Simulation summary

tetragonal CaSrO₂ (space group P4/mmm) / r2SCAN meta-GGA / mean Bader charge (Sr): 1.52 e / mean Bader charge (Ca): 1.54 e / mean Bader charge (O): -1.53 e
Ba6Te5Se (space group C2/m) / r²SCAN+rVV10 / elastic constant (C46): 11.0 GPa
tetragonal GaCuNb (space group I4/mmm) / r2SCAN meta-GGA / calculated band gap: 0.0 eV
monoclinic In₄Au₂Y (space group P2₁/m) / r2SCAN meta-GGA / states at the Fermi level: 0.28 per eV per atom
tetragonal Fe₂LuB₂ (space group I4/mmm) / r2SCAN meta-GGA / absorption of a small sphere in water (400 to 700 nm): 14 μm²/μm³ / absorption of a small sphere in water (700 to 1350 nm): 5.0 μm²/μm³
orthorhombic TaFe₂Si (space group Cmcm) / r2SCAN meta-GGA / resistivity times mean free path along worst axis: 28.9 ×10⁻¹⁶ Ω m²
FeRh2Pd (space group P4/mmm) / r2SCAN meta-GGA / mean Bader basin volume (Fe): 9.8 Å³ / mean Bader basin volume (Rh): 15.2 Å³ / mean Bader basin volume (Pd): 14.8 Å³
monoclinic GaZn₄Ag₈ (space group C2/m) / r2SCAN meta-GGA / mean Bader basin volume (Ag): 17.5 Å³ / mean Bader basin volume (Zn): 13.6 Å³ / mean Bader basin volume (Ga): 15.9 Å³
orthorhombic Cu₃Ti (space group Pmmn) / r2SCAN meta-GGA / shear modulus: 58.0 GPa / Young's modulus: 155 GPa / Poisson ratio: 0.34 / density: 7.86 g/cm³ / hydrostatic bulk modulus: 159 GPa / universal anisotropy index: 0.58
Ag2Au2Bi (space group C2/m) / r2SCAN meta-GGA / mean Bader basin volume (Ag): 17.4 Å³ / mean Bader basin volume (Au): 21.1 Å³ / mean Bader basin volume (Bi): 22.0 Å³
monoclinic NiY₂Ge₂ (space group C2/m) / r2SCAN meta-GGA / plasma frequency: 2.70 eV / rms Fermi velocity: 3.34 ×10⁵ m/s / resistivity times mean free path: 25.2 ×10⁻¹⁶ Ω m² / lowest plasma frequency: 2.44 eV / highest plasma frequency: 2.91 eV / resistivity times mean free path along best axis: 23.3 ×10⁻¹⁶ Ω m²
orthorhombic C₅H₄Cl₂N₂O (space group Pna2₁) / r²SCAN+rVV10 shifted to the HSE06 gap / refractive index at 589 nm (along a): 1.87 / refractive index at 589 nm (along b): 1.61 / refractive index at 589 nm (along c): 1.88